C$_{18}$H$_{13}$N$_{5}$ [P$\bar{1}$] was studied in r²SCAN+rVV10, where its electron effective mass equals 7.00 m0.
Within r²SCAN+rVV10, C$_{10}$H$_{6}$N$_{2}$O$_{2}$ [P$\bar{1}$] is found to have an electron effective mass of 2.40 m0.
BiS$_{6}$Y$_{3}$ [R$\bar{3}$] was studied in r²SCAN+rVV10, where its electron effective mass equals 0.96 m0.
C9H13N3O3 [P-1] was studied in r²SCAN+rVV10, where its electron effective mass equals 6.10 m0.
Within DFT-r2SCAN, Ca4PdN2 [Cmcm] is found to have an electron effective mass of 0.69 m0.
Within DFT-r2SCAN, CdO$_{4}$TiZn [Cmcm] is found to have an electron effective mass of 0.63 m0.
Within r²SCAN+rVV10, Br$_{2}$S$_{2}$ScY [Pmm2] is found to have an electron effective mass of 1.70 m0.
Li2FeGaO4 [P2/m] was studied in r²SCAN+U, where its electron effective mass equals 2.30 m0.
Within r²SCAN+rVV10, AgSTeY [R$\bar{3}$m] is found to have an electron effective mass of 0.75 m0.
Ba3Fe2Ge4O14 [C2] was studied in r²SCAN+U, where its electron effective mass equals 32.00 m0.
CuSrTe$_{3}$Y [Cmcm] was studied in r²SCAN+rVV10, where its electron effective mass equals 0.55 m0.
Bi$_{2}$CrO$_{6}$Sc [P2$_{1}$/c] was studied in r²SCAN+U, where its electron effective mass equals 0.62 m0.